First-principles data

formula; space group; functional; bulk modulus B0 [GPa]; experimental value
Cs5Ca2As3; I4/mmm; PBE; 17; -
Ca3Ag3P2As; P-62m; PET-MAD-S 1.6 (machine-learned potential); 69; -
Ga2Al2SbAs3; P3m1; PET-MAD-S 1.6 (machine-learned potential); 63; -
PZT 50/50; Fm-3m; PBEsol; 180; PbZr0.5Ti0.5O3 (alloy): bulk modulus 76 GPa (ceramic, sample possibly porous)
Sn4SiGeN8; Pm; MACE-MPA-0 (machine-learned potential); 139; -
RuAsP; Pmn2_1; PBEsol; 186; -
Hf2Zr3CN4; R-3m; MACE-MPA-0 (machine-learned potential); 260; -
B4PN3; P-43m; PBE; 278; -
Sc6Al3GaN10; Amm2; PET-OMAD-S (machine-learned potential); 211; -
Ba2TiRuO6; P4/mmm; r2SCAN; 184; -
cubic perovskite CsHgF3; Pm-3m; PW91; 54; -
SnSiO4; C222_1; MACE-MPA-0+D3(BJ) (machine-learned potential); 9; -
BeZnCdTe3; Cc; PET-OMAD-S (machine-learned potential); 48; -
rock-salt ScC; Fm-3m; PBE; 153; -
AuNiSb2; P-3m1; PBE; 93; -
InGaAlAs3; Pm; PET-OMat-S+D3(BJ) (machine-learned potential); 63; -
Ag3Au2Bi; R32; PET-OMat-S (machine-learned potential); 84; -
Pb3S2Se; P-3m1; PBEsol; 58; -
Al4PSb3; Amm2; PET-OMAD-S (machine-learned potential); 57; -
WMoSi4; C2/m; PET-OMat-S (machine-learned potential); 209; -
Ti2HfCN2; I4/mmm; PET-OMAD-S (machine-learned potential); 256; -
In3GaN4; P-43m; PBE; 131; -
Si3C2Ge; C222_1; PET-OMat-S (machine-learned potential); 145; -
Sc2Ge2Se2S3; P3m1; LDA; 50; -